First-principles data

wurtzite ZnO was studied in PBE+D4, where its calculated band gap equals 0.80 eV. Experimentally, it has a band gap of 3.3 eV (hexagonal).
Within r2SCAN, scandium at the zirconium position (4-fold site) in Zr3GeO8 in I-42m, No. 121 (1 in 6) is found to have a lattice constant a of 5.029 Å, a lattice constant c of 10.45 Å, a mean distance from the doped site to its 4 nearest neighbours of 2.067 Å and a change in volume per atom of -0.007 %.
Within r2SCAN, the (010) face of VWCo2Si2 in Pmc21, No. 26 (13.6 Å film) is found to have a work function of 4.46 eV.
The (11-20) surface of GaAl7 in R-3m (5.5 Å film) was studied in LDA, where its density of states at the Fermi level equals 0.392 states/eV per atom.